Computed values

Task: estimate the r2SCAN+rVV10 result for w-GaN:Gd with Gd at 16.7% of cation sites ((0001) film, biaxial strain ε = +2%, one quasi-random cation arrangement in a Ga40Gd8N48 cell) (remark: not checked against measurements).
Answer: static dielectric constant perpendicular to c at fixed strain 11.43 and static dielectric constant along c at fixed strain 13.35

Task: estimate the DFT (LDA) result for (Zn, Ti)-codoped w-AlN with Zn on 8.33% and Ti on 8.33% of cation sites ((0001) film, biaxial strain ε = -2%, one quasi-random cation arrangement in an Al40Zn4Ti4N48 cell) (remark: not checked against measurements).
Answer: static dielectric constant perpendicular to c at fixed strain 8.86 and static dielectric constant along c at fixed strain 11.19

Task: estimate the DFT (r2SCAN) result for (Be, Si)-codoped w-AlN with Be on 16.7% and Si on 16.7% of cation sites (0 GPa, Al32Be8Si8N48 quasirandom supercell, single configuration).
Answer: static dielectric constant perpendicular to c at fixed strain 8.77 and static dielectric constant along c at fixed strain 9.98

Q: What does r2SCAN+rVV10 give for (Zn, W)-codoped w-AlN with Zn on 25% and W on 8.33% of cation sites (0 GPa, Al32Zn12W4N48 quasirandom supercell, single configuration) (remark: the gap is narrow, which makes responses unsure)?
A: The static dielectric constant perpendicular to c at fixed strain is 10.52 and the static dielectric constant along c at fixed strain is 11.89.

Task: estimate the DFT (r2SCAN) result for w-Al0.67Sc0.33N:Ga with Ga at 8.33% of cation sites (0 GPa, Al28Sc16Ga4N48 quasirandom supercell, single configuration).
Answer: static dielectric constant perpendicular to c at fixed strain 9.62 and static dielectric constant along c at fixed strain 13.04

Q: What does r2SCAN+rVV10 give for w-ZnO:Be with Be at 25% of cation sites ((0001) film, biaxial strain ε = +3%, one quasi-random cation arrangement in a Zn36Be12O48 cell) (remark: not checked against measurements)?
A: The static dielectric constant perpendicular to c at fixed strain is 9.67 and the static dielectric constant along c at fixed strain is 10.34.

Q: What does DFT (LDA) give for w-GaN:Sc with Sc at 25% of cation sites ((0001) film, biaxial strain ε = 0%, one quasi-random cation arrangement in a Ga36Sc12N48 cell) (remark: not checked against measurements)?
A: The static dielectric constant perpendicular to c at fixed strain is 10.66 and the static dielectric constant along c at fixed strain is 12.82.

Q: What does r2SCAN+rVV10 give for wurtzite AlN alloyed with Mg at 8.33% of the metal sites and O at 8.33% of the non-metal sites (0 GPa, Al44Mg4N44O4 quasirandom supercell, single configuration)?
A: The static dielectric constant perpendicular to c at fixed strain is 7.64 and the static dielectric constant along c at fixed strain is 9.24.

Task: estimate the DFT-PBEsol result for w-Al0.75Sc0.25N:Ga with Ga at 16.7% of cation sites ((0001) film, biaxial strain ε = +3%, one quasi-random cation arrangement in an Al28Sc12Ga8N48 cell) (remark: not checked against measurements).
Answer: static dielectric constant perpendicular to c at fixed strain 10.49 and static dielectric constant along c at fixed strain 15.25

Q: What does DFT (LDA) give for (Mg, Si)-codoped w-GaN with Mg on 16.7% and Si on 16.7% of cation sites ((0001) film, biaxial strain ε = 0%, one quasi-random cation arrangement in a Ga32Mg8Si8N48 cell) (remark: not checked against measurements)?
A: The static dielectric constant perpendicular to c at fixed strain is 9.71 and the static dielectric constant along c at fixed strain is 10.71.

Q: What does r2SCAN+rVV10 give for (Ga, Lu)-codoped w-AlN with Ga on 8.33% and Lu on 8.33% of cation sites (0 GPa, Al40Ga4Lu4N48 quasirandom supercell, single configuration)?
A: The static dielectric constant perpendicular to c at fixed strain is 8.36 and the static dielectric constant along c at fixed strain is 9.87.

Q: What does r2SCAN+rVV10 give for wurtzite GaN with Dy on 25% of the cation sites (stress-free, one quasi-random Ga36Dy12N48 cell) (remark: not checked against measurements)?
A: The static dielectric constant perpendicular to c at fixed strain is 11.03 and the static dielectric constant along c at fixed strain is 13.36.

Q: What does DFT (LDA) give for wurtzite GaN with La on 16.7% of the cation sites ((0001) film at -2% biaxial strain, one quasi-random Ga40La8N48 cell) (remark: not checked against measurements)?
A: The static dielectric constant perpendicular to c at fixed strain is 12.76 and the static dielectric constant along c at fixed strain is 14.55.

Task: estimate the DFT (r2SCAN) result for wurtzite AlN with Mg on 16.7% of the cation sites and Si on 16.7% of the cation sites ((0001) film at -1% biaxial strain, one quasi-random Al32Mg8Si8N48 cell) (remark: not checked against measurements).
Answer: static dielectric constant perpendicular to c at fixed strain 7.93 and static dielectric constant along c at fixed strain 9.25

Task: estimate the DFT-PBEsol result for (Ca, Ti)-codoped w-GaN with Ca on 8.33% and Ti on 8.33% of cation sites (0 GPa, Ga40Ca4Ti4N48 quasirandom supercell, single configuration) (remark: not checked against measurements).
Answer: static dielectric constant perpendicular to c at fixed strain 11.37 and static dielectric constant along c at fixed strain 13.94

Task: estimate the DFT (r2SCAN) result for wurtzite Al0.75Sc0.25N with Mg on 8.33% of the cation sites and Zr on 8.33% of the cation sites (stress-free, one quasi-random Al28Sc12Zr4Mg4N48 cell).
Answer: static dielectric constant perpendicular to c at fixed strain 9.76 and static dielectric constant along c at fixed strain 14.01

Task: estimate the DFT (LDA) result for w-AlN:Gd with Gd at 33.3% of cation sites ((0001) film, biaxial strain ε = +3%, one quasi-random cation arrangement in an Al32Gd16N48 cell) (remark: not checked against measurements).
Answer: static dielectric constant perpendicular to c at fixed strain 11.80 and static dielectric constant along c at fixed strain 15.74

Q: What does DFT (r2SCAN) give for w-GaN:Gd with Gd at 8.33% of cation sites ((0001) film, biaxial strain ε = -3%, one quasi-random cation arrangement in a Ga44Gd4N48 cell) (remark: not checked against measurements)?
A: The static dielectric constant perpendicular to c at fixed strain is 9.66 and the static dielectric constant along c at fixed strain is 11.16.

Task: estimate the hybrid DFT (HSE06) result for (Ca, Ta)-codoped w-AlN with Ca on 33.3% and Ta on 16.7% of cation sites (0 GPa, Al24Ca16Ta8N48 quasirandom supercell, single configuration).
Answer: static dielectric constant perpendicular to c at fixed strain 12.12 and static dielectric constant along c at fixed strain 13.00

Q: What does DFT (r2SCAN) give for Hf-substituted wurtzite Al0.75Sc0.25N (cation-site fraction 18.8%) with compensating cation vacancies (cation-site fraction 6.25%) (0 GPa, Al24Sc12Hf9N48 quasirandom supercell, single configuration)?
A: The static dielectric constant perpendicular to c at fixed strain is 10.45 and the static dielectric constant along c at fixed strain is 29.75.

Q: What does DFT (r2SCAN) give for w-AlN:B with B at 8.33% of cation sites ((0001) film, biaxial strain ε = 0%, one quasi-random cation arrangement in an Al44B4N48 cell) (remark: not checked against measurements)?
A: The static dielectric constant perpendicular to c at fixed strain is 8.18 and the static dielectric constant along c at fixed strain is 9.65.

Task: estimate the r2SCAN+rVV10 result for (Zn, Zr)-codoped w-AlN with Zn on 25% and Zr on 25% of cation sites (0 GPa, Al24Zn12Zr12N48 quasirandom supercell, single configuration).
Answer: static dielectric constant perpendicular to c at fixed strain 11.14 and static dielectric constant along c at fixed strain 18.14

Q: What does DFT (LDA) give for Zr-substituted wurtzite AlN (cation-site fraction 12.5%) with compensating cation vacancies (cation-site fraction 4.17%) (0 GPa, Al40Zr6N48 quasirandom supercell, single configuration)?
A: The static dielectric constant perpendicular to c at fixed strain is 9.26 and the static dielectric constant along c at fixed strain is 14.13.

Task: estimate the DFT (LDA) result for (Mg, Hf)-codoped w-GaN with Mg on 8.33% and Hf on 8.33% of cation sites (0 GPa, Ga40Mg4Hf4N48 quasirandom supercell, single configuration) (remark: not checked against measurements).
Answer: static dielectric constant perpendicular to c at fixed strain 10.11 and static dielectric constant along c at fixed strain 12.22

Q: What does DFT (r2SCAN) give for (Be, Sn)-codoped w-AlN with Be on 16.7% and Sn on 16.7% of cation sites (0 GPa, Al32Be8Sn8N48 quasirandom supercell, single configuration)?
A: The static dielectric constant perpendicular to c at fixed strain is 9.47 and the static dielectric constant along c at fixed strain is 11.11.

Task: estimate the DFT-PBEsol result for wurtzite Al0.75Sc0.25N with Zn on 4.17% of the cation sites and Hf on 4.17% of the cation sites (stress-free, one quasi-random Al32Sc12Hf2Zn2N48 cell).
Answer: static dielectric constant perpendicular to c at fixed strain 9.98 and static dielectric constant along c at fixed strain 13.65

Task: estimate the hybrid DFT (HSE06) result for (Ga, Y)-codoped w-AlN with Ga on 12.5% and Y on 12.5% of cation sites (0 GPa, Al36Ga6Y6N48 quasirandom supercell, single configuration).
Answer: static dielectric constant perpendicular to c at fixed strain 8.94 and static dielectric constant along c at fixed strain 10.80

Task: estimate the DFT-PBEsol result for (Ca, Zr)-codoped w-Al0.75Sc0.25N with Ca on 2.08% and Zr on 2.08% of cation sites (0 GPa, Al34Sc12ZrCaN48 quasirandom supercell, single configuration).
Answer: static dielectric constant perpendicular to c at fixed strain 9.89 and static dielectric constant along c at fixed strain 13.30

Task: estimate the DFT-PBEsol result for wurtzite AlN with B on 16.7% of the cation sites ((0001) film at +3% biaxial strain, one quasi-random Al40B8N48 cell) (remark: not checked against measurements).
Answer: static dielectric constant perpendicular to c at fixed strain 10.52 and static dielectric constant along c at fixed strain 11.26

Q: What does r2SCAN+rVV10 give for w-AlN:Yb with Yb at 33.3% of cation sites (0 GPa, Al32Yb16N48 quasirandom supercell, single configuration)?
A: The static dielectric constant perpendicular to c at fixed strain is 9.44 and the static dielectric constant along c at fixed strain is 12.47.

Task: estimate the DFT (LDA) result for wurtzite AlN alloyed with Mg at 2.08% of the metal sites and O at 2.08% of the non-metal sites (0 GPa, Al47MgN47O quasirandom supercell, single configuration).
Answer: static dielectric constant perpendicular to c at fixed strain 8.03 and static dielectric constant along c at fixed strain 9.56

Q: What does r2SCAN+rVV10 give for w-GaN:La with La at 25% of cation sites (0 GPa, Ga36La12N48 quasirandom supercell, single configuration) (remark: not checked against measurements)?
A: The static dielectric constant perpendicular to c at fixed strain is 14.72 and the static dielectric constant along c at fixed strain is 17.19.